According to PBE, MnP-type zirconium monotelluride (0 0 1) (#62) (10.5 Å film) has a density of states within about 0.2 eV of the Fermi level of 0.925 states/eV per atom. At the PW91 level, Cd replacing Al (Cd(Al)) in trigonal GaAlAsSb (#156) (1 in 9) (remark: doubtful: it includes the strain energy of another functional's geometry) shows a substitution energy of 0.98 eV. At the AM05 level, tetragonal AuPt (#123) shows a density of states within about 0.2 eV of the Fermi level of 0.823 states/eV per atom and a mean Fermi velocity of 5.051 10⁵ m/s. According to SCAN, tetragonal In2GaAs3 (1 0 0) (#119) (8.4 Å film) has a theoretical band gap of 1.08 eV. At the r2SCAN+D4 level, orthorhombic Ga3AsSb2 (0 1 0) (#44) (19.0 Å film) shows an ionization energy of 4.74 eV. At the rVV10 level, SnW3S4Se4 (P-6m2) shows a formation energy of -0.48 eV/atom. At the PBEsol level, the (11-20) surface of Ga2BAs3 (P3m1) (7.7 Å film) shows an ionization energy of 4.95 eV. At the PBE level, tetragonal Nb5CN4 (0 0 1) (#87) (4.4 Å film) shows a work function of 3.19 eV. According to HSE06@PBE, NaYF4 (R-3m) has a theoretical widest gap near the Fermi level of 8.896 eV and a theoretical gap between filled and empty levels of 8.896 eV. According to PBEsol, orthorhombic SrCaVTaO6 (#47) (remark: doubtful: it includes the strain energy of another functional's geometry) has a formation energy of -2.92 eV/atom. At the PBE level, tetragonal TaNbSe8 (1 0 0) (#89) (17.7 Å film) shows a density of states within about 0.2 eV of the Fermi level of 0.281 states/eV per atom. At the PBEsol level, a neutral C interstitial (C(i)) in tetragonal TaW3Si8 (#123) (24-atom cell, from the pure elements) shows a formation energy of 3.81 eV. At the r2SCAN+rVV10 level, S substituting for As (site 4 of 5) in Al7P2As5 (R3m) (1 in 15) (remark: doubtful: it includes the strain energy of another functional's geometry) shows a substitution energy of 0.29 eV. According to PBE, the (11-20) surface of Y2ScInN4 (R-3m) (5.0 Å film) has an ionization energy of 3.28 eV. According to PBEsol+D3(BJ), monoclinic Te2GeO6 (0 1 0) (#14) (10.3 Å film) has a theoretical smallest direct gap of 2.391 eV. At the PET-OMAD-S+D3(BJ) (machine-learned potential) level, MoSeTe (P-3m1) shows a formation energy of -0.45 eV/atom. According to r2SCAN+rVV10, a sheet of PdTa2S4Se2 (Cm) (2 layers) has a density of states within about 0.2 eV of the Fermi level of 0.143 states/eV per atom. According to PBEsol, a neutral Se vacancy (V(Se)) in zinc blende ZnSe (#216) (32-atom cell) has a mean outward shift of the defect site's first shell of neighbours of -0.176 Å and a largest shift of a host atom of 0.728 Å. At the r2SCAN+D3(BJ) level, 4H-silver (0001) (16.4 Å film) (remark: doubtful: it includes the strain energy of another functional's geometry) shows a surface energy of 1.27 J/m2. Experimentally, Ag (Fm-3m) has a mean surface energy of 1.14 J/m² (crystal-vapour). According to PBEsol, orthorhombic Cd3WN4 (#31) has a volume of 15.2 Å³/atom. At the LDA level, α-germanium selenide shows a formation energy of -0.23 eV/atom. Experiment gives GeSe (Pnma) a formation enthalpy of -50.3 kJ/mol (298.15 K, fluorine combustion calorimetry). According to PBEsol, Co substituting for Ni in Fe2PdNi (P4/mmm) (25% Co) has a density of states within about 0.4 eV of the Fermi level of 0.841 states/eV per atom, a spin polarisation near the Fermi level of -42.40 %, a net spin moment of the cell of 26.41 μB and a largest spin moment on one atom of 2.716 μB. According to LDA, the (101) surface of CoNiSi4 (P4/mmm) (9.2 Å film) has a surface energy of 1.63 J/m2. According to PBE+D3(BJ), tetragonal Na4Li2CdCl8 (#139) (remark: doubtful) has a hole mass (harmonic mean over directions) of 2.101 m_e.